Simulation summary

compound & space group & case & method & remark & result \\
\hline
adsorbed Nb cluster of size n = 6 on Ag(111) & - & most stable configuration found, no reaction with the surface & PBEsol & the same calculation in r2SCAN+rVV10 missed its lab check; the program warned about an electronic state & per-atom atomization energy of the supported cluster, to free atoms and the bare surface 5.82 eV \\
aluminum nitride AlN & - & zirconium-vacancy pair (Zr(Al)–V(N)), charge +1, spin 1/2, about Cs symmetry, nucleus: Al with 4 N at 1.88 to 1.96 Å, 4.75 Å from the atom with the most spin & r2SCAN on HSE06 geometries & the isotropic part lacks core polarization & a_iso(²⁷Al) 8.49 MHz; b(²⁷Al) = (A_∥ − A_iso)/2 1.03 MHz \\
a-InGaZnO (In:Ga:Zn = 3:1:2) & - & O atom (of those within 4 Å) whose 1s level changes most at an O vacancy (charge +2) & r2SCAN ΔSCF & not checked against measurements; a learned potential made the glass; without the cell's charged background, about 0.2 eV higher per unit of positive charge; some sites aren't minima in HSE06; some sites include a lasting rearrangement of the glass & site-averaged O 1s CLS (29 sites, site BE minus mean O BE in the defect-free film) 0.42 eV; XPS binding-energy shift of O 1s from the oxygen average in the defect-free film (lowest value among 29 sites) -0.47 eV; ΔBE(O 1s) relative to the O mean in the defect-free film (max of 29 sites) 1.21 eV; O 1s ⟨ΔE_b⟩ over the 6 sites with bonds to 2 In, 1 Ga and 1 Zn (zero at the mean O binding energy of the film without defects) 0.56 eV; mean O 1s binding-energy shift of the 5 sites coordinated by 2 In and 2 Zn, referenced to the mean for O in the defect-free film 0.49 eV \\
A-type La2O3 & - & iron atom occupying a lanthanum lattice site, net spin moment: 4 μB for charge -1, 3 μB for charge -2 & HSE06 & it has rearranged away from the named sites; the carrier changes its orbital on the way; a real capture probably passes through an excited state; one vibration describes it poorly; from an extrapolated curve; such barriers missed their lab check, and real ones can be far lower & E_b,n (classical, CC diagram, q = -1 before capture) 0.19 eV; ΔE_b for e⁻ capture (Marcus), initial charge state -1 0.09 eV \\
MoS2 & - & recoiling Mo atom, 2H polytype, bonded to 6 S, 150-atom cell at 0 K, at r2SCAN+rVV10's lattice, kicked along [-0.32 1 -0.68 -0.47], 16° from pointing at a bonded neighbour, on a line that passes 0.7 Å from the S atom 2.3 Å ahead & r2SCAN molecular dynamics & - & peak displacement of the struck atom (6.91 eV recoil) 0.81 angstrom; peak displacement of the struck atom (9.95 eV recoil) 1.04 angstrom; peak displacement of the struck atom (14.3 eV recoil) 2.25 angstrom; peak displacement of the struck atom (17.2 eV recoil) 2.93 angstrom; peak displacement of the struck atom (20.6 eV recoil) 3.89 angstrom; peak displacement of the struck atom (22.6 eV recoil) 3.97 angstrom \\
amorphous Si3N4 terminated with 4.3 F atoms and 4.3 NH groups per nm² & - & etch step (*N)SiF3 + CH3F(g) → *N(CH3) + SiF4(g) (CH3F breaking the last Si-N back bond; once the site has reacted with 2 HF), initial d(Si-F) = 1.57, 1.58, 1.58 Å and d(Si-N) = 1.67 Å at the reacting Si, 1.67 Å bond broken, cell area 1.16 nm² & r2SCAN+rVV10 & one patch of a glass that a learned potential made; one site of one small amorphous model; the surface is metastable, as it has a lower form & HOMO level of the slab before the etch step (E_vac = 0) -6.19 eV; pre-reaction lowest unoccupied energy level of the slab with respect to vacuum -1.97 eV; μ_⊥(TS) − μ_⊥(initial surface) per cell, positive toward the vacuum 0.01 e Å; transition-state Hirshfeld charge of the reacting nitrogen atom -0.30 e \\
(CH3)3CNH2/Rh(111) with 1.9 EtCp nm⁻² preadsorbed & - & periodic surface cell of 1.57 square nanometres & r2SCAN+rVV10//rev-vdW-DF2 & the same calculation in rev-vdW-DF2 missed its lab check on clean surfaces; the slab's lower magnetic state isn't used & adsorption energy (negative values indicate binding) -1.28 eV \\
Ge_i in amorphous WSi2 & - & optimized from starting points in the largest free-volume pockets, avg. over sites & r2SCAN & a learned potential made the glass & Bader effective charge of Ge at its stable site, positive for electron loss -0.16 e; atomic volume of Ge at its relaxed site from Bader analysis 16.0 Å3; magnetic moment of Ge at rest (not at a saddle point) 0 μB; shortest interatomic distance from Ge after relaxation 2.47 angstrom \\
Te-doped 4H-SiC (P6₃mc, 1.56% of C sites substituted, 7.6×10²⁰ cm⁻³) & - & supercell with periodic neutral dopants, hexagonal site, 4 nearest-neighbour Si, lattice vectors of the undoped host (r2SCAN), site symmetry m, scalar-relativistic (no SOC) & HSE06 on r2SCAN geometries & not checked against measurements; another form is close in energy, and other methods may prefer it & CBM shift upon doping, with host-core alignment -0.048 eV; conduction-band-edge spectral weight after doping 74 %; tellurium character of the conduction band edge 2.5 % \\
β-Ga2O3 & C2/m & Ca on Ga's site next to Li on Ga's site, charge -2, spin 1/2, on the Ga site with 4 O at a mean 1.84 Å and the Ga site with 6 O at a mean 2.00 Å, about C1 symmetry, nucleus: Ga with 4 O at 1.78 to 1.89 Å, 3.01 Å from the atom with the most spin & r2SCAN on HSE06 geometries & the isotropic part lacks core polarization; in a test radical the isotropic part was over 25% off the all-electron value & ⁶⁹Ga isotropic hyperfine coupling -15.0 MHz; axial hyperfine coupling constant b of ⁶⁹Ga (with A∥ = a + 2b) 0.59 MHz \\
Al(CH3CH(CH2)CH3)2(dmap) adsorbed on Al/Cu-terminated θ-CuAl2(101) & - & dmap: 1-dimethylamino-2-propoxide & rev-vdW-DF2 & this method missed its lab check on binding energies & ΔG_ads (harmonic approximation, 200 °C, 10 Pa) -0.17 eV; ΔG_ads (harmonic approximation, 300 °C, 10 Pa) 0.13 eV; ΔG_ads (harmonic approximation, 400 °C, 10 Pa) 0.43 eV \\
uncovered (110) face of tantalum & - & C atom (in C6H14NSi; bonded to 3 H and C; one of 4 alike) of reacted SiH3(NiPr2) (split into C6H14NSi (on Ta) and 3 × H (on Ta)), adsorbed at a surface density of 0.81 × 10¹⁴ per cm² & r2SCAN ΔSCF on r2SCAN+rVV10 geometries & not checked against measurements; other products may be lower & initial-state component of the C 1s binding-energy shift with respect to C bonded to 3 H and another C in the free SiH3(NiPr2) molecule (vacuum-referenced by adding the adsorbate-free surface's work function) 0.66 eV \\
bixbyite-structured In2O3 (111) surface without adsorbates & - & etch step *OH + *OH → *O + H2O(g) (H2O forming from OH and a neighbouring OH; once the site has reacted with 2 HF), lateral cell size: 1.78 nm² & r2SCAN+rVV10 & not checked against measurements; the initial surface may have a lower form & activation energy 1.52 eV \\
reaction 9 Cu(P(CH3)3)(acac)(g) + 9 [Al(CH3)2Cl]2(g) → Cu9Al4(s) + 9 Al(acac)Cl2(g) + 5 Al(CH3)3(g) + 9 P(CH3)3(g) + 21 CH3(g) & - & acac: acetylacetonate & rev-vdW-DF2 & this method missed its lab check, putting depositions too far uphill & ΔE_elec of reaction 26.83 eV; reaction Gibbs energy at 200 °C with all gaseous species at partial pressures of 1 bar 7.02 eV; reaction Gibbs energy at 300 °C with all gaseous species at partial pressures of 1 bar 3.47 eV; reaction Gibbs energy at 400 °C with all gaseous species at partial pressures of 1 bar -0.02 eV \\
a shorted capacitor of polar (Pca21) Hf0.5Zr0.5O2 (111) between Rh(111) electrodes & - & 6 cation planes thick, ordered alloy, fcc Rh strained to fit the film, abrupt single-domain model, polarization counted from cubic fluorite, with 1/2 O added and 1/2 H added for each outermost cation at its top interface, at the top electrode & LDA on r2SCAN+rVV10 geometries & the same calculation in r2SCAN+rVV10 missed its lab check; includes any change in the interface's bonding & change in the interfacial barrier E_C − E_F on ferroelectric switching (P away from minus toward the electrode) -0.23 eV \\
magnesium zinc selenide MgZn7Se8 & F-43m & chromium atom occupying a zinc lattice site, atomically ordered alloy, substitution at the 4b Wyckoff site, 4 neighbouring Se atoms, average site–Se distance 2.47 Å & HSE06 & this method missed its lab check & highest thermodynamically stable charge state 1 e; minimum stable charge state -1 e \\